We ran r2SCAN meta-GGA on the (10-14) face of Zr5Si2C2N6 (R-3m) and found that its specific surface energy is 2.04 J m-2.